Q: What does r2SCAN, against HSE06's band edges give for Lu on Hf's site in Sr2HfO4 in P42/ncm?
A: The acceptor ionization energy is 1.49 eV, the deepest defect level measured from the nearest band edge is 1.49 eV, the defect luminescence band maximum is 3.11 eV and the classical capture barrier is 2.97 eV.

Q: What does r2SCAN give for orthorhombic YbBr2 in #61?
A: The formation energy is -2.2 eV per atom.